{"compound": "Ni2PdCoFe2(100) surface", "space_group": "C2/m", "system": "7.5 Å thick film", "method": "EAM (force field)", "surface energy γ [J m-2]": 1.81}
{"compound": "ordered W0.75Mo0.25(100) surface", "space_group": "I4/mmm", "system": "11.1 Å thick film", "method": "DFT-PBEsol", "surface energy γ [J m-2]": 3.47}
{"compound": "Sc4Mg5(101) surface", "space_group": "I4/mmm", "system": "8.4 Å thick film", "method": "MACE-MPA-0 (machine-learned potential)", "surface energy γ [J m-2]": 1.07}
{"compound": "Pb2NaRbAs2(11-20) surface", "space_group": "P3m1", "system": "8.5 Å thick film", "method": "MS1", "remark": "doubtful: it includes the strain energy of another functional's geometry", "surface energy γ [J m-2]": 0.35}
{"compound": "YScN2", "space_group": "I41/amd", "system": "(110) surface, 16.6 Å film", "method": "DFT-HSE06", "surface energy γ [J m-2]": 2.33}
{"compound": "antifluorite magnesium methanide(111) surface", "system": "15.7 Å thick film", "method": "HSE12s", "remark": "doubtful: it includes the strain energy of another functional's geometry", "surface energy γ [J m-2]": 0.98}
{"compound": "RbFr2Sb(0001) surface", "space_group": "P6_3/mmc", "system": "6.0 Å thick film", "method": "DFT-r2SCAN", "surface energy γ [J m-2]": 0.12}
{"compound": "SnInAg(110) surface", "space_group": "F-43m", "system": "11.7 Å thick film", "method": "DFT-PBEsol", "surface energy γ [J m-2]": 0.64}
{"compound": "ZnAg2Ca3(110) surface", "space_group": "P4/mmm", "system": "5.1 Å thick film", "method": "r2SCAN+SOC", "surface energy γ [J m-2]": 0.63}
{"compound": "Zn2PbCs2S4(010) surface", "space_group": "C2/m", "system": "4.0 Å thick film", "method": "HSE03+SOC", "remark": "doubtful: it includes the strain energy of another functional's geometry", "surface energy γ [J m-2]": 0.22}
{"compound": "Ag2Pt3(10-11) surface", "space_group": "R-3m", "system": "9.6 Å thick film", "method": "EAM (force field)", "surface energy γ [J m-2]": 1.84}
{"compound": "SrH4N2", "space_group": "I41/amd", "system": "(001) surface, 13.6 Å film", "method": "WC", "remark": "doubtful: it includes the strain energy of another functional's geometry", "surface energy γ [J m-2]": 0.36}
{"compound": "ZrS2 (zirconium disulphide)", "space_group": "Fd-3m", "system": "(001)-oriented surface, 10.3 Å thick film", "method": "HISS", "remark": "doubtful: it includes the strain energy of another functional's geometry", "surface energy γ [J m-2]": 0.57}
{"compound": "CdKRbO2(110) surface", "space_group": "I4mm", "system": "11.3 Å thick film", "method": "SOGGA", "remark": "doubtful: it includes the strain energy of another functional's geometry", "surface energy γ [J m-2]": 0.17}
{"compound": "SnNbY(100) surface", "space_group": "P4/nmm", "system": "10.4 Å thick film", "method": "DFT-PBEsol", "surface energy γ [J m-2]": 1.62}
{"compound": "Al2Ta3(100) surface", "space_group": "P4/mbm", "system": "10.4 Å thick film", "method": "HISS+SOC", "remark": "doubtful: it includes the strain energy of another functional's geometry", "surface energy γ [J m-2]": 3.17}
{"compound": "YRh3P", "space_group": "I4mm", "system": "(100) surface, 7.9 Å film", "method": "PET-OMAD-S (machine-learned potential)", "surface energy γ [J m-2]": 1.76}
{"compound": "Cd2PbSTe2(11-20) surface", "space_group": "P3m1", "system": "11.7 Å thick film", "method": "DFT-r2SCAN", "surface energy γ [J m-2]": 0.21}
{"compound": "double perovskite NiMnIn2O6(010) surface", "system": "8.0 Å thick film", "method": "vdW-DF2", "remark": "doubtful: it includes the strain energy of another functional's geometry", "surface energy γ [J m-2]": 1.22}
{"compound": "AuLa2(001) surface", "space_group": "Pnma", "system": "14.1 Å thick film", "method": "DFT-r2SCAN", "surface energy γ [J m-2]": 0.82}
{"compound": "cubic Rb3Bi", "space_group": "Fm-3m", "system": "(110) surface, 6.3 Å film", "method": "DFT-r2SCAN", "surface energy γ [J m-2]": 0.19}
{"compound": "Fe3Y2Si(10-10) surface", "space_group": "P6_3/mmc", "system": "8.8 Å thick film", "method": "PET-OMat-S (machine-learned potential)", "surface energy γ [J m-2]": 1.21}
{"compound": "PdNbSi(10-10) surface", "space_group": "P-62m", "system": "3.7 Å thick film", "method": "PET-OMat-S (machine-learned potential)", "surface energy γ [J m-2]": 1.99}
{"compound": "Al3RhLa3Ge2(10-10) surface", "space_group": "P-62m", "system": "18.7 Å thick film", "method": "DFT-PBEsol", "surface energy γ [J m-2]": 1.10}